- clean TiN(100) surface, reaction MoOCl4 → MoOCl3* + Cl* at a full inhibitor layer of ethanol (bound by EtOH → C2H5O* + ½ H2; 6.7 per nm²), 1.78 nm² supercell: r2SCAN+rVV10 (remark: not checked against measurements; a product has no bond to the surface, and might desorb) ΔE$_{rxn}$ (separated reactants → adsorbed products) -1.70 eV
- Ti(OiPr)4 adsorbed on bare anatase TiO2(101), intact molecule, surface coverage 0.52 nm^-2: rev-vdW-DF2//r2SCAN+rVV10 (remark: not checked against measurements; at best metastable, as a reacted form is lower in r2SCAN+rVV10) adsorption energy, defined as E(adsorbate/surface) − E(surface) − E(free adsorbate) -2.12 eV
- one platinum atom on a suspended hexagonal BN single layer with one nitrogen monovacancy, adsorbed from below: r2SCAN+rVV10 (remark: this method missed its lab check) out-of-plane position relative to the sheet centre plane -1.51 angstrom
- gaseous IrCl(NH2), name: amidochloroiridium: binary-encounter-Bethe (BEB) theory on Hartree-Fock orbitals with an ωB97M-V threshold (remark: not checked against measurements; Hartree-Fock's electronic state may differ from DFT's; a ground state's spin is unsure) ionization rate constant K$_{iz}$ for Maxwellian electrons at T$_e$ = 2 eV 3.8e-16 m³/s, ionization rate constant K$_{iz}$ for Maxwellian electrons at T$_e$ = 3 eV 2.9e-15 m³/s, ionization rate constant K$_{iz}$ for Maxwellian electrons at T$_e$ = 5 eV 1.7e-14 m³/s, ionization rate constant K$_{iz}$ for Maxwellian electrons at T$_e$ = 10 eV 8.5e-14 m³/s
- amorphous HfO2 with 6.7 OH per nm², reaction OH* + EtOH → OEt* + H2O (EtOH = ethanol), 1.19 nm² cell: r2SCAN+rVV10 (remark: one patch of a glass that a learned potential made) newly formed Hf-O bond length in the product 2.01 angstrom
- zinc blende Ge$_{0.5}$Si$_{0.5}$ (F$\bar{4}$3m, cubic), vanadium replacing germanium, ordered configuration, -1 charge state, 2 unpaired spins, carrier scattering excluded, defect density 1e20 cm⁻³: HSE06 (partly with r2SCAN force constants) + T-matrix and Boltzmann transport (remark: the same calculation in r2SCAN missed its lab check on dopants that give free carriers; leaves out scattering by the defect's spin or reorientation; from a small supercell, whose images affect the defect strongly; the real, disordered material conducts heat much less well) κ$_{lat}$ at 300 K with boundary scattering (L = 20 nm) 8.14 W/m-K, κ$_{lat}$ at 300 K with boundary scattering (L = 100 nm) 17.1 W/m-K, κ$_{lat}$ at 300 K with boundary scattering (L = 1000 nm) 31.6 W/m-K
- p(2×2) asymmetric-dimer reconstruction of clean Si(100), surface Si atom (bonded to 3 Si, and to Cl of the adsorbate; 0.3 Å below the adsorbate-free surface's top heavy atom) beside reacted SiH3Cl (split into SiH3 (on Si) and Cl (on Si)), coverage 0.85 × 10¹⁴ cm⁻²: r2SCAN+rVV10 (remark: other products may be lower) min. Si-Si bond distance 2.36 angstrom, largest bonded Si–Si distance 2.41 angstrom, Si–Cl bond length to the adsorbate 2.08 angstrom
- intermediate in the aqueous cleavage of the Si-O bond of Si(OH)3-OSi(OH)3 (a cluster model of SiO2) by H3PO4 with H3O⁺, 3 further explicit waters, etchant at 1 mol/L, its parts already together, associative path; at this point: adduct: B3LYP-D4/C-PCM internuclear distance of the scissile Si–O bond to the leaving group 1.635 angstrom